Relaxed structures from a DFT study of interstitial Zn in Al2SbAs (P-4m2)

They can include metastable forms and reference structures, such as a clean host or a free molecule. Learned potentials proposed many of the starting structures, and made any amorphous part.

A periodic cell (Al24As12Sb12Zn, charge +2), relaxed in r2SCAN+rVV10:
49
Lattice="-4.1789 -8.3578 -5.9181 4.1789 -8.3578 5.9181 -8.3578 4.1789 5.9181" pbc="T T T"
As -2.09 -10.439 -2.934
As -6.296 -6.311 -2.946
As -2.086 -6.306 -2.922
Al -6.161 -4.188 -1.697
Al -6.281 -8.387 -1.577
Al -2.093 -12.623 -1.545
Al -2.097 -8.373 -1.463
Al -2.106 -4.123 -1.544
Sb -4.224 -8.382 0.047
Sb -8.251 -4.2 -0.013
Sb -4.197 -4.218 0.035
Zn -10.453 -4.195 1.467
Al -0.055 -14.623 1.6
Al -4.192 -10.478 1.618
Al -0.016 -10.464 1.601
Al -8.288 -6.323 1.621
Al -4.178 -6.302 1.634
Al -0.027 -6.286 1.614
Al -8.29 -2.074 1.622
Al -4.175 -2.111 1.606
Al -0.071 -2.146 1.607
As -6.266 -10.469 2.993
As -2.097 -10.442 2.956
As -6.246 -6.287 3.009
As -2.092 -6.292 2.98
As -6.238 -2.117 2.993
As -2.111 -2.112 2.99
Al 1.959 -8.371 4.217
Al -6.264 -12.564 4.311
Al -6.24 -8.385 4.335
Al -2.082 -8.371 4.336
Al -6.245 -4.197 4.346
Al -2.098 -4.208 4.325
Al -6.256 -0.018 4.322
Sb -8.332 -8.367 5.921
Sb -4.164 -8.371 5.94
Sb -0.002 -8.377 5.947
Sb 4.071 -8.39 5.881
Sb -4.162 -4.195 5.939
Sb -0.015 -4.183 5.923
Sb -8.344 -0.037 5.918
Sb -4.188 -0.027 5.938
Sb -8.318 -4.192 5.952
Al -4.16 -6.278 7.52
Al -0.011 -6.271 7.51
Al -4.156 -2.117 7.525
As -6.266 -2.093 8.849
As -6.268 -6.297 8.85
As -2.082 -6.292 8.895

A periodic cell (Al24As12Sb12Zn), relaxed in r2SCAN+rVV10:
49
Lattice="-4.1789 -8.3578 -5.9181 4.1789 -8.3578 5.9181 -8.3578 4.1789 5.9181" pbc="T T T"
As -6.341 -6.27 -2.942
Al -2.12 -12.533 -1.61
Al -6.278 -8.36 -1.592
Al -2.09 -8.355 -1.598
Al -6.259 -4.177 -1.608
Al -2.07 -4.172 -1.609
Sb -0.027 -12.513 -0.004
Sb -8.338 -8.357 0.032
Sb -4.184 -8.349 0.004
Sb -8.34 -4.194 -0.005
Sb -4.162 -4.183 -0.017
Al -0.066 -14.616 1.635
Al -4.188 -10.445 1.597
Al -0.013 -10.422 1.592
Al -8.346 -6.264 1.61
Al -4.175 -6.253 1.588
Al -0.01 -6.26 1.595
Al -8.287 -2.088 1.63
Al -4.124 -2.097 1.582
Al 0.014 -2.1 1.601
As -6.257 -6.194 2.948
As -6.278 -10.457 2.967
As -2.096 -10.447 2.952
As -10.438 -6.262 2.959
As -2.093 -6.262 2.958
As 2.081 -6.265 2.957
As -10.438 -2.083 2.962
As -6.183 -2.094 2.962
As -2.06 -2.091 2.967
Al -6.28 -12.606 4.282
Al -2.072 -8.353 4.299
Al 2.073 -8.362 4.289
Al -6.275 -8.297 4.273
Al -6.247 -4.15 4.327
Al -2.095 -4.178 4.325
Al -6.236 -0.036 4.33
Zn -6.265 -10.45 5.916
Sb -4.16 -8.353 5.902
Sb 0.007 -8.368 5.905
Sb 4.148 -8.361 5.921
Sb -8.351 -4.16 5.913
Sb -4.17 -4.187 5.942
Sb -0.015 -4.186 5.932
Sb -8.339 -0.002 5.914
Al -4.189 -6.28 7.522
Al -0.043 -6.291 7.508
Al -4.185 -2.096 7.525
As -6.278 -6.273 8.858
As -2.113 -6.348 8.876

A periodic cell (Al24As12Sb12Zn, charge +1, atomic moments summing to 0.4 μB), relaxed in r2SCAN+rVV10:
49
Lattice="-4.1789 -8.3578 -5.9181 4.1789 -8.3578 5.9181 -8.3578 4.1789 5.9181" pbc="T T T"
As -2.082 -10.454 -2.949
As -6.347 -6.267 -2.913
Al -2.105 -12.553 -1.613
Al -6.272 -8.373 -1.587
Al -2.09 -8.367 -1.602
Al -6.267 -4.151 -1.608
Al -2.091 -4.163 -1.608
Sb -4.178 -12.535 0.009
Sb 0 -12.538 -0.001
Sb -8.34 -8.355 0.026
Sb -4.179 -8.351 0.001
Sb -8.367 -4.168 -0.002
Sb -4.179 -4.183 -0.01
Sb -0.005 -4.179 -0.002
Al -4.173 -10.443 1.593
Al 0.011 -10.428 1.594
Al -8.372 -6.264 1.606
Al -4.165 -6.261 1.583
Al -0.019 -6.265 1.591
Al -4.13 -2.094 1.581
Al 0.018 -2.102 1.607
Al -0.092 -14.623 1.665
Al -8.259 -2.083 1.666
As -2.084 -10.446 2.938
As 2.075 -6.267 2.946
As -6.262 -6.196 2.925
As -10.439 -2.084 2.947
As -6.273 -10.456 2.971
As 2.086 -10.439 2.957
As -2.095 -6.265 2.962
As -6.178 -2.094 2.991
As -2.065 -2.089 2.96
Al -6.265 -8.279 4.247
Al -6.289 -12.626 4.251
Al -2.069 -8.363 4.29
Al 2.07 -8.342 4.296
Al -6.246 -4.165 4.345
Al -2.079 -4.176 4.314
Al -6.253 -0.023 4.349
Zn -6.266 -10.449 5.919
Sb -4.165 -8.368 5.905
Sb 0.002 -8.366 5.911
Sb 4.162 -8.354 5.923
Sb -8.357 -4.169 5.911
Sb -4.151 -4.184 5.934
Al -4.204 -6.274 7.514
Al -0.025 -6.279 7.493
Al -4.193 -2.094 7.522
As -2.107 -6.35 8.85

A periodic cell (Al24As12Sb12Zn, charge +2), relaxed in r2SCAN+rVV10:
49
Lattice="-4.1789 -8.3578 -5.9181 4.1789 -8.3578 5.9181 -8.3578 4.1789 5.9181" pbc="T T T"
Sb -4.193 -8.359 -5.888
As -2.08 -10.501 -2.938
As -6.382 -6.279 -2.859
Al -2.083 -12.613 -1.625
Al -6.269 -8.411 -1.572
Al -2.088 -8.421 -1.601
Al -2.119 -4.162 -1.593
Al -6.282 -4.132 -1.597
Sb -4.147 -12.551 0.003
Sb -8.349 -8.359 0.02
Sb -4.171 -8.364 -0.001
Sb -4.206 -4.202 0.012
Sb -0.031 -4.204 0.007
Sb -8.396 -4.141 0.023
Al -4.156 -10.458 1.574
Al 0.037 -10.457 1.607
Al -8.387 -6.28 1.611
Al -4.158 -6.291 1.596
Al -0.026 -6.302 1.589
Al -4.136 -2.109 1.591
Al 0.02 -2.131 1.62
Al -0.151 -14.655 1.726
Al -8.219 -2.08 1.715
As -6.266 -10.474 2.94
As -2.075 -10.461 2.925
As -6.267 -6.247 2.929
As 2.093 -10.443 2.983
As -2.089 -6.294 2.97
As -10.444 -2.107 2.959
As -6.166 -2.107 3.044
As -2.067 -2.11 2.961
Al -6.304 -12.596 4.247
Al -6.244 -8.337 4.237
Al -2.058 -8.394 4.288
Al 2.062 -8.341 4.315
Al -2.051 -4.201 4.307
Al -6.242 -4.213 4.364
Al -6.274 -0.009 4.372
Sb -8.331 -8.419 5.937
Sb -4.16 -8.391 5.922
Sb -0.006 -8.375 5.933
Sb -8.357 -4.208 5.91
Sb -4.127 -4.203 5.919
Zn -6.292 -10.434 6.127
Al -4.214 -6.274 7.521
Al -0.032 -6.278 7.499
Al -4.194 -2.109 7.499
As -6.278 -2.125 8.842
As -2.114 -6.33 8.863

A periodic cell (Al24As12Sb12Zn, charge +2), relaxed in r2SCAN+rVV10 with forces of up to 0.20 eV/Å left:
49
Lattice="-4.1789 -8.3578 -5.9181 4.1789 -8.3578 5.9181 -8.3578 4.1789 5.9181" pbc="T T T"
As -2.141 -6.333 -2.953
As -6.314 -6.222 -2.95
Al -2.138 -4.242 -1.67
Al -6.337 -8.282 -1.59
Al -6.342 -4.117 -1.629
Al -2.086 -12.581 -1.533
Al -2.113 -8.369 -1.527
Sb 0.017 -12.552 0.024
Sb -0.02 -8.353 0.044
Sb -4.243 -8.34 -0.003
Sb -8.383 -4.178 0.019
Sb -4.243 -4.157 0.023
Sb -0.03 -4.169 0.05
Sb -0.01 -0.024 0.031
Zn -2.099 -2.372 0.378
Al -0.06 -14.622 1.617
Al -0.044 -10.459 1.601
Al -4.244 -10.432 1.59
Al -8.341 -6.267 1.597
Al -4.197 -6.278 1.625
Al -8.428 -2.083 1.588
Al -0.038 -6.293 1.657
Al 0.148 -2.051 1.725
Al -4.396 -2.045 1.702
As -2.138 -10.425 2.932
As 2.066 -10.473 2.955
As -6.305 -10.443 2.978
As -6.278 -6.26 2.975
As -2.12 -6.277 2.98
As 2.075 -6.276 2.981
As -2.131 -2.072 2.975
As -10.362 -6.293 3.065
As -6.419 -2.073 3.061
Al -6.272 -12.535 4.314
Al -6.274 -8.355 4.322
Al -2.124 -8.377 4.313
Al 2.076 -8.375 4.302
Al -2.129 -4.21 4.334
Al -6.299 0.078 4.316
Al -6.308 -4.201 4.359
Sb -4.192 -8.359 5.927
Sb -0.025 -8.371 5.942
Sb -4.213 -4.169 5.928
Sb -0.032 -4.157 5.91
Sb -4.239 -0.003 5.938
Al -4.196 -6.268 7.497
Al -0.027 -6.233 7.51
Al -4.199 -2.097 7.526
As -2.118 -6.244 8.86

A periodic cell (Al24As12Sb12Zn, charge +1, atomic moments summing to 0.4 μB), relaxed in r2SCAN+rVV10 with forces of up to 0.19 eV/Å left:
49
Lattice="-4.1789 -8.3578 -5.9181 4.1789 -8.3578 5.9181 -8.3578 4.1789 5.9181" pbc="T T T"
As -6.283 -6.271 -3.007
Al -2.101 -8.495 -1.728
Al -6.278 -8.357 -1.672
Al -2.088 -4.081 -1.712
Al -2.061 -12.575 -1.621
Al -6.279 -4.194 -1.646
Zn -2.044 -6.338 -0.157
Sb -4.187 -8.378 -0.05
Sb -8.356 -4.187 -0.034
Sb -4.173 -4.174 -0.05
Al -8.349 -6.295 1.52
Al -8.338 -2.094 1.548
Al -0.015 -2.109 1.543
Al -0.017 -14.637 1.567
Al -4.153 -10.475 1.561
Al -0.012 -10.457 1.559
Al -4.221 -6.272 1.592
Al 0.085 -6.276 1.603
Al -4.163 -2.077 1.55
As -6.237 -10.455 2.914
As -2.075 -10.458 2.928
As -10.443 -6.376 2.864
As -6.304 -6.283 2.939
As -2.068 -6.281 2.914
As -10.444 -2.109 2.934
As -6.254 -2.095 2.902
As -2.08 -2.096 2.909
Al -6.235 -0.009 4.248
Al -6.253 -12.539 4.274
Al -6.261 -8.378 4.285
Al -2.077 -8.377 4.287
Al 2.122 -8.345 4.298
Al -6.245 -4.171 4.254
Al -2.072 -4.177 4.266
Sb -8.338 -0.017 5.848
Sb -8.325 -12.548 5.894
Sb -8.333 -8.368 5.898
Sb -4.174 -8.357 5.879
Sb 0.018 -8.357 5.87
Sb -8.348 -4.195 5.854
Sb -4.163 -4.186 5.856
Sb 0.014 -4.189 5.866
Sb -4.163 -0.023 5.861
Al -4.155 -6.261 7.45
Al -0.014 -6.271 7.464
Al -4.127 -2.104 7.454
As -2.088 -6.269 8.836
As -6.255 -6.195 8.793
As -6.188 -2.104 8.849

A periodic cell (Al24As12Sb12Zn), relaxed in r2SCAN+rVV10 with forces of up to 0.24 eV/Å left:
49
Lattice="-4.1789 -8.3578 -5.9181 4.1789 -8.3578 5.9181 -8.3578 4.1789 5.9181" pbc="T T T"
As -6.232 -6.262 -2.954
Al -2.07 -12.534 -1.586
Al -6.273 -8.354 -1.602
Al -2.066 -8.333 -1.625
Al -6.237 -4.172 -1.6
Al -2.04 -4.161 -1.581
Sb -8.346 -8.367 0.015
Sb -4.193 -8.334 0.002
Sb -12.491 -4.162 0.044
Sb -8.331 -4.163 0
Sb -4.147 -4.157 -0.002
Zn -2.068 -10.393 0.126
Al 0.047 -14.613 1.624
Al -4.266 -10.444 1.64
Al -8.341 -6.262 1.586
Al 0.022 -6.259 1.625
Al -4.175 -6.242 1.596
Al -8.332 -2.07 1.591
Al -4.16 -2.08 1.6
Al 0.015 -2.088 1.606
Al 0.127 -10.422 1.669
As -10.431 -6.271 2.945
As -2.081 -6.267 2.946
As -6.334 -10.442 3.001
As -2.067 -10.429 2.962
As -6.257 -6.264 2.961
As 2.089 -6.301 2.995
As -6.246 -2.081 2.96
As -2.072 -2.089 2.97
As -10.405 -2.039 2.97
Al -6.255 -12.54 4.339
Al 2.15 -8.36 4.347
Al -6.242 -8.345 4.331
Al -2.056 -8.342 4.319
Al -6.223 -4.17 4.307
Al -2.091 -4.183 4.308
Al -6.251 0 4.332
Sb -8.306 -8.355 5.947
Sb 0.037 -8.363 5.915
Sb -4.142 -8.35 5.913
Sb -8.305 -4.155 5.924
Sb -4.155 -4.179 5.921
Sb -0.019 -4.189 5.934
Sb -8.327 -0.001 5.949
Al -4.102 -6.267 7.511
Al 0.037 -6.285 7.525
Al -4.214 -2.102 7.526
As -6.143 -6.26 8.92
As -2.036 -6.27 8.893

A periodic cell (Al24As12Sb12Zn, charge +2), relaxed in r2SCAN+rVV10 with forces of up to 0.11 eV/Å left:
49
Lattice="-4.1789 -8.3578 -5.9181 4.1789 -8.3578 5.9181 -8.3578 4.1789 5.9181" pbc="T T T"
As -6.263 -6.31 -2.975
Al -2.145 -12.564 -1.709
Al -6.26 -8.425 -1.664
Al -2.083 -8.305 -1.743
Al -6.263 -4.229 -1.639
Al -2.066 -4.186 -1.599
Sb -0.048 -12.466 -0.018
Sb -8.325 -8.358 -0.041
Sb -4.145 -8.416 -0.027
Sb -8.35 -4.168 -0.046
Sb -4.176 -4.205 -0.045
Zn -2.059 -10.409 0.171
Al -8.34 -6.264 1.528
Al -8.338 -2.093 1.547
Al -0.026 -2.08 1.534
Al -0.04 -14.606 1.57
Al -4.141 -6.278 1.564
Al -0.039 -6.251 1.561
Al -4.208 -2.118 1.552
Al -4.317 -10.475 1.677
Al 0.153 -10.404 1.684
As -2.074 -10.451 2.924
As -10.451 -6.272 2.888
As -6.257 -6.268 2.879
As -2.087 -6.255 2.945
As -6.275 -2.1 2.93
As -2.102 -2.115 2.886
As -10.45 -2.033 2.875
As -6.374 -10.44 3.012
Al -6.242 -4.203 4.245
Al -6.272 -12.568 4.305
Al -6.288 -8.294 4.276
Al -2.12 -8.332 4.288
Al 2.081 -8.335 4.329
Al -2.12 -4.154 4.277
Al -6.233 -0.007 4.267
Sb -8.354 -12.506 5.897
Sb -4.212 -8.36 5.885
Sb -0.031 -8.38 5.887
Sb -8.351 -4.187 5.871
Sb -4.191 -4.177 5.891
Sb -0.023 -4.18 5.914
Sb -8.311 0 5.877
Al -4.13 -6.268 7.465
Al 0.016 -6.308 7.5
Al -4.208 -2.081 7.459
As -2.069 -6.271 8.843
As -6.294 -2.118 8.822
As -6.154 -6.255 8.924

A periodic cell (Al24As12Sb12Zn, charge +1, atomic moments summing to 0.4 μB), relaxed in r2SCAN+rVV10 with forces of up to 0.15 eV/Å left:
49
Lattice="-4.1789 -8.3578 -5.9181 4.1789 -8.3578 5.9181 -8.3578 4.1789 5.9181" pbc="T T T"
As -6.296 -6.48 -3.056
As -2.179 -6.333 -2.946
Zn -6.315 -4.49 -1.75
Al -2.085 -12.599 -1.626
Al -6.266 -8.461 -1.609
Al -2.11 -8.437 -1.612
Al -2.108 -4.215 -1.642
Sb -0.013 -12.604 -0.003
Sb -4.18 -8.434 0
Sb -0.017 -8.427 -0.025
Sb -4.215 -4.253 -0.049
Sb -8.391 -4.249 -0.029
Al -0.038 -14.726 1.539
Al 0.011 -6.322 1.537
Al 0.037 -2.167 1.543
Al -4.21 -10.522 1.594
Al -0.007 -10.511 1.584
Al -8.349 -6.352 1.581
Al -4.219 -6.334 1.571
Al -8.468 -2.164 1.626
Al -4.097 -2.175 1.618
As -6.302 -10.51 2.923
As -10.437 -6.334 2.931
As -6.275 -6.344 2.948
As -2.093 -6.227 2.87
As -6.274 -2.162 2.9
As -2.02 -2.164 2.947
As -2.113 -10.501 2.975
Al -2.099 -8.29 4.177
Al -6.293 -12.593 4.254
Al -6.301 -8.44 4.293
Al 2.103 -8.43 4.258
Al -6.283 -4.252 4.292
Al -2.067 -4.217 4.317
Al -6.279 -0.057 4.268
Al -2.109 -10.702 5.653
Sb -0.014 -8.463 5.848
Sb -4.173 -8.438 5.87
Sb 0.021 -4.258 5.916
Sb -4.183 -4.238 5.874
Sb -8.37 -0.07 5.858
Sb -4.196 -0.068 5.878
Sb -8.357 4.091 5.863
Al -0.029 -6.37 7.471
Al -4.173 -6.323 7.471
Al -4.212 -2.154 7.473
As -6.265 -6.336 8.825
As -2.097 -6.333 8.832
As -6.286 -2.149 8.85

A periodic cell (Al48As24Sb24Zn, charge +2), relaxed in r2SCAN+rVV10:
97
Lattice="0 8.3578 11.8363 8.3578 -12.5367 0 8.3578 12.5367 0" pbc="T T T"
Sb 8.363 0.005 -0.001
Sb 12.53 0.002 -0.001
Zn 2.086 0.001 1.431
Al 8.279 -10.4 1.587
Al 8.349 -6.262 1.583
Al 4.257 -2.132 1.59
Al 8.37 -2.097 1.581
Al 12.522 -2.098 1.582
Al 4.258 2.136 1.587
Al 8.368 2.106 1.582
Al 12.526 2.104 1.581
Al 4.187 6.274 1.583
Al 8.348 6.268 1.584
Al 12.546 6.266 1.583
Al 8.279 10.405 1.589
As 6.269 -6.265 2.947
As 10.446 -6.253 2.928
As 10.445 -2.083 2.948
As 10.447 2.087 2.945
As 6.266 6.272 2.947
As 10.447 6.259 2.925
As 6.298 -2.084 2.971
As 2.089 2.07 2.959
As 6.297 2.09 2.973
As 14.597 2.091 2.972
As 6.237 10.452 2.97
As 10.446 10.475 2.962
Al 6.279 -4.187 4.312
Al 10.445 -4.17 4.307
Al 6.29 0.001 4.328
Al 10.446 0.003 4.311
Al 14.598 0.002 4.326
Al 6.28 4.195 4.315
Al 10.446 4.174 4.306
Al 14.614 4.195 4.316
Al 2.087 4.262 4.347
Al 6.255 8.349 4.312
Al 10.444 8.281 4.343
Al 2.086 0.006 4.438
Sb 8.362 -4.174 5.902
Sb 4.214 0.012 5.932
Sb 8.374 0.005 5.919
Sb 12.518 0.007 5.92
Sb 4.189 4.169 5.904
Sb 8.365 4.175 5.906
Sb 12.529 4.173 5.903
Sb 16.705 4.168 5.908
Sb 4.171 8.36 5.902
Sb 8.345 8.378 5.901
Sb 12.547 8.374 5.899
Sb 8.315 12.547 5.931
Al 8.367 -6.259 7.488
Al 8.363 -2.092 7.496
Al 4.181 2.1 7.524
Al 8.359 2.094 7.508
Al 12.534 2.095 7.51
Al 4.169 6.275 7.488
Al 8.377 6.269 7.484
Al 12.517 6.266 7.483
Al 4.172 10.444 7.494
Al 8.368 10.454 7.51
Al 12.525 10.453 7.507
Al 8.355 14.634 7.525
As 6.269 6.251 8.836
As 14.624 6.251 8.835
As 6.27 -2.071 8.852
As 10.447 -2.084 8.873
As 6.271 2.098 8.872
As 10.446 2.093 8.867
As 2.089 6.263 8.873
As 10.447 6.274 8.865
As 6.263 10.466 8.852
As 10.447 10.453 8.873
As 6.263 14.635 8.873
As 10.447 14.631 8.872
Al 6.385 8.355 10.12
Al 14.506 8.355 10.12
Al 6.256 0.012 10.232
Al 10.446 0.009 10.225
Al 2.088 4.176 10.232
Al 6.282 4.18 10.235
Al 10.445 4.18 10.224
Al 14.607 4.18 10.235
Al 2.088 8.359 10.198
Al 10.446 8.36 10.222
Al 6.277 12.548 10.233
Al 10.445 12.543 10.232
Sb 8.358 0.015 11.812
Sb 4.179 4.169 11.815
Sb 8.366 4.178 11.824
Sb 12.525 4.178 11.825
Sb 4.28 8.358 11.792
Sb 16.612 8.358 11.791
Sb 4.177 12.55 11.813
Sb 8.36 12.546 11.823
Sb 12.531 12.543 11.821
Sb 8.354 16.706 11.813

A periodic cell (Al48As24Sb24Zn), relaxed in r2SCAN+rVV10:
97
Lattice="0 8.3578 11.8363 8.3578 -12.5367 0 8.3578 12.5367 0" pbc="T T T"
Sb 8.36 0.008 -0.001
Al 8.294 -10.448 1.619
Al 8.354 -6.248 1.6
Al 4.184 -2.109 1.607
Al 8.355 -2.08 1.595
Al 12.535 -2.083 1.599
Al 4.247 2.089 1.618
Al 8.377 2.093 1.597
Al 12.513 2.088 1.598
Al 4.182 6.288 1.599
Al 8.355 6.264 1.59
Al 12.537 6.262 1.591
Al 8.35 10.429 1.608
As 6.267 -6.259 2.957
As 10.446 -6.257 2.954
As 6.271 -2.092 2.967
As 10.444 -2.087 2.958
As 2.092 2.089 2.958
As 6.324 2.086 2.99
As 10.444 2.088 2.97
As 14.569 2.089 2.983
As 6.268 6.275 2.957
As 10.445 6.272 2.95
As 6.262 10.443 2.968
As 10.447 10.443 2.958
Al 6.27 -4.178 4.331
Al 10.444 -4.173 4.325
Al 2.087 -0.002 4.318
Al 6.28 -0.009 4.336
Al 10.445 -0.003 4.328
Al 14.613 -0.006 4.33
Al 2.089 4.185 4.31
Al 6.277 4.188 4.319
Al 10.447 4.186 4.316
Al 14.616 4.189 4.318
Al 6.263 8.356 4.33
Al 10.445 8.356 4.322
Sb 8.357 -8.365 5.901
Sb 8.36 -4.181 5.925
Sb 4.177 -0.003 5.91
Sb 8.363 -0.002 5.931
Sb 12.531 -0.004 5.931
Sb 4.179 4.168 5.9
Sb 8.36 4.195 5.912
Sb 12.534 4.19 5.913
Sb 4.173 8.356 5.925
Sb 8.357 8.365 5.917
Sb 12.534 8.367 5.916
Sb 8.354 12.53 5.912
Al 8.348 -6.283 7.5
Al 8.358 -2.093 7.519
Al 4.178 2.086 7.505
Al 8.35 2.107 7.502
Al 12.542 2.104 7.505
Al 4.185 6.251 7.499
Al 8.362 6.278 7.514
Al 12.53 6.277 7.511
Al 4.172 10.444 7.524
Al 8.359 10.449 7.515
Al 12.537 10.453 7.514
Al 8.36 14.623 7.504
As 10.445 2.151 8.847
As 2.088 6.206 8.84
As 6.268 -2.089 8.879
As 10.441 -2.098 8.89
As 6.265 2.099 8.869
As 6.269 6.264 8.868
As 10.447 6.295 8.879
As 14.621 6.263 8.868
As 6.268 10.447 8.876
As 10.449 10.45 8.874
As 6.272 14.634 8.867
As 10.447 14.609 8.87
Al 6.244 0.009 10.223
Al 10.447 0.068 10.217
Al 2.088 4.15 10.233
Al 6.267 4.182 10.242
Al 10.447 4.212 10.234
Al 14.623 4.18 10.241
Al 2.087 8.279 10.22
Al 6.288 8.352 10.224
Al 10.445 8.374 10.243
Al 14.606 8.351 10.224
Al 6.285 12.545 10.222
Al 10.448 12.529 10.238
Sb 8.322 0.026 11.829
Sb 4.176 4.17 11.833
Sb 8.36 4.19 11.833
Sb 12.533 4.192 11.835
Sb 4.213 8.327 11.832
Sb 16.681 8.328 11.834
Sb 12.534 8.359 11.835
Zn 2.092 10.441 11.833
Sb 8.36 12.534 11.829
Sb 12.533 12.53 11.834
Sb 4.212 12.563 11.831
Sb 8.358 16.709 11.833

A periodic cell (Al48As24Sb24Zn, charge +1, atomic moments summing to 0.4 μB), relaxed in r2SCAN+rVV10:
97
Lattice="0 8.3578 11.8363 8.3578 -12.5367 0 8.3578 12.5367 0" pbc="T T T"
Sb 8.343 -8.342 0.002
Sb 4.192 -0.017 0
Sb 8.356 -0.004 0.002
Sb 12.536 -0.006 0
Sb 16.701 -0.017 0
Zn 2.091 2.084 0.001
Sb 4.194 4.191 0.001
Sb 8.358 4.184 0.005
Sb 12.536 4.183 0.003
Al 8.264 -10.449 1.648
Al 8.363 -6.246 1.614
Al 4.174 -2.108 1.619
Al 8.357 -2.094 1.595
Al 12.536 -2.094 1.597
Al 8.38 2.088 1.592
Al 12.514 2.087 1.59
Al 4.173 6.287 1.614
Al 8.357 6.277 1.596
Al 12.536 6.274 1.597
Al 8.361 10.427 1.617
Al 4.275 2.087 1.65
As 2.09 2.089 2.944
As 6.268 -6.265 2.959
As 10.446 -6.262 2.967
As 6.271 -2.089 2.962
As 10.446 -2.087 2.958
As 6.332 2.084 3.006
As 10.447 2.088 2.966
As 14.562 2.085 3.003
As 6.267 6.271 2.959
As 10.446 6.266 2.956
As 6.264 10.447 2.962
As 10.445 10.441 2.968
Al 6.269 -4.177 4.326
Al 10.445 -4.168 4.326
Al 2.088 -0.011 4.323
Al 6.28 -0.021 4.347
Al 10.446 -0.003 4.322
Al 14.611 -0.02 4.345
Al 2.089 4.19 4.322
Al 6.279 4.195 4.332
Al 10.446 4.181 4.321
Al 14.614 4.195 4.332
Al 10.443 8.346 4.327
Al 6.265 8.359 4.324
Sb 8.36 -4.178 5.922
Sb 4.177 0.005 5.915
Sb 8.371 -0.006 5.932
Sb 12.522 -0.006 5.933
Sb 4.183 4.168 5.906
Sb 8.362 4.194 5.919
Sb 12.531 4.19 5.918
Sb 4.175 8.356 5.918
Sb 8.354 8.355 5.916
Sb 12.536 8.354 5.912
Sb 8.357 12.539 5.913
Sb 8.354 16.704 5.907
Al 8.341 -6.279 7.496
Al 8.346 -2.093 7.52
Al 4.178 2.089 7.514
Al 8.342 2.101 7.497
Al 12.552 2.1 7.5
Al 4.193 6.258 7.496
Al 8.361 6.275 7.52
Al 12.532 6.274 7.517
Al 4.189 10.44 7.519
Al 8.371 10.446 7.504
Al 12.524 10.446 7.502
Al 8.36 14.624 7.513
As 10.446 2.153 8.837
As 2.088 6.2 8.833
As 6.257 -2.088 8.869
As 10.445 -2.095 8.897
As 6.267 2.091 8.876
As 6.266 6.266 8.876
As 10.447 6.286 8.88
As 14.624 6.266 8.876
As 6.278 10.448 8.868
As 10.448 10.449 8.879
As 6.27 14.627 8.876
As 10.447 14.612 8.874
Al 6.247 -0.004 10.222
Al 10.447 0.09 10.19
Al 2.089 4.148 10.244
Al 6.265 4.179 10.241
Al 10.447 4.209 10.243
Al 14.623 4.179 10.24
Al 2.088 8.259 10.19
Al 6.287 8.363 10.22
Al 10.445 8.366 10.241
Al 14.606 8.362 10.22
Al 6.289 12.532 10.222
Al 10.446 12.532 10.241
Sb 4.178 4.183 11.834
Sb 8.355 4.178 11.829
Sb 12.536 4.176 11.833
Sb 8.355 16.719 11.829

A periodic cell (Al24As12Sb12Zn, charge +2), relaxed in r2SCAN+rVV10 with forces of up to 0.15 eV/Å left:
49
Lattice="-4.1789 -8.3578 -5.9181 4.1789 -8.3578 5.9181 -8.3578 4.1789 5.9181" pbc="T T T"
As -2.116 -6.283 -2.986
As -6.279 -6.295 -2.935
Al -2.039 -12.378 -1.673
Al -6.283 -8.383 -1.562
Al -2.112 -8.338 -1.605
Al -6.281 -4.2 -1.576
Al -2.117 -4.229 -1.603
Sb -4.218 -12.479 0.02
Sb -4.181 -8.379 0.009
Sb -8.363 -4.199 0.008
Sb -4.188 -4.198 0.009
Sb -0.027 -4.187 -0.017
Al -0.029 -10.455 1.544
Al -0.062 -6.281 1.548
Al -0.033 -14.636 1.589
Al -8.335 -6.275 1.592
Al -4.2 -6.289 1.598
Al -8.37 -2.115 1.591
Al -0.044 -2.103 1.562
Al -4.128 -10.391 1.682
Al -4.16 -2.188 1.688
As -10.471 -6.194 2.883
As -6.231 -10.475 2.99
As -2.05 -10.478 2.98
As -6.268 -6.284 2.974
As -2.098 -6.289 2.961
As -6.282 -2.106 2.963
As -2.074 -2.106 2.993
Al 2.142 -8.55 4.222
Al -6.263 -12.56 4.337
Al -6.258 -8.366 4.318
Al -2.124 -8.375 4.29
Al -6.272 -4.193 4.317
Al -2.135 -4.211 4.304
Al -6.28 -0.045 4.34
Zn 1.211 -6.293 5.242
Sb -0.034 -8.471 5.924
Sb -8.369 -8.376 5.891
Sb -4.175 -8.396 5.913
Sb 4.148 -8.365 5.896
Sb -8.37 -4.189 5.889
Sb -4.194 -4.192 5.939
Sb -4.197 -0.014 5.941
Al -4.175 -6.308 7.476
Al -4.078 -2.101 7.508
Al -0.055 -6.299 7.628
As -6.287 -6.382 8.789
As -6.282 -2.11 8.825
As -2.143 -6.302 8.912
